First-principles data

[DFT-PBEsol] cubic Al-Sc compound Al3Sc in Pm-3m, #221, randomly distributed substitutional Al on Sc sites, concentration 23% on the scandium sublattice, 5.8 per 100 sites overall: density of states at the Fermi level = 0.40 states/(eV atom)